K4U5O15(TeO3)2 (P-1, #2) by AMSET without the carriers' screening of phonons (r2SCAN's bands fitted to HSE06's, with spin-orbit coupling) → electron mobility at 900 K (AMSET) 0.0 cm² V⁻¹ s⁻¹, (S²σ)_max (n-type, T = 900 K, AMSET) 0.1 μW/(cm K²), thermoelectric power from AMSET for 10¹⁹ electrons/cm³ at 900 K -587 μV/K, maximum n-type thermoelectric figure of merit at 900 K for an assumed κ_L 0.01, electron mobility μ_e at 900 K along the second-highest-mobility axis (AMSET) 0.0 cm² V⁻¹ s⁻¹, electron POP scattering rate at 900 K (undoped crystal) 2535.2 per ps